Computed values

We ran GGA-PBEsol on rhombohedral ZnMnF6 (R-3) (fixed ZnIrF6 cell) and found that its lowest zone-center optical phonon frequency (negative if imaginary) is 96.42 1/cm.
We ran DSH on rhombohedral Zn3S2Se (R3m) (+1.5% (0001) biaxial strain) and found that its calculated lowest direct band-gap energy E_dir is 3.259 eV.
When tetragonal NiZnAl (P42/mmc) is calculated with r²SCAN, the ρ0λ along c is 13.50 10⁻¹⁶ Ω m².
When Ga3InS6 (R3) is calculated with r²SCAN, the average electron effective mass is 0.10 m0.
When tetragonal PtS (P42/mmc) (under uniaxial strain of -1% in the [100] direction) is calculated with GGA-PBEsol, the E(ε) − E(0) is 1.013 meV/atom and the uniaxial stress (tension positive) is -1.523 GPa.
We ran DD-r2SCANH on zinc-blende AlN (at a pressure of 6 GPa) and found that its calculated band-gap energy is 5.51 eV. Measurements on AlN (zinc blende, F-43m) at ambient pressure find a band gap of 5.34 eV (indirect).
When trigonal SnGeSi4 (P3m1) (at a pressure of 8 GPa) is calculated with PET-OMAD-S (machine-learned potential), the atomic volume is 20.6 A^3/atom.
We ran GGA-PBEsol on orthorhombic Ga4AlN4As (Imm2) and found that its calculated band-gap energy is 0.00 eV.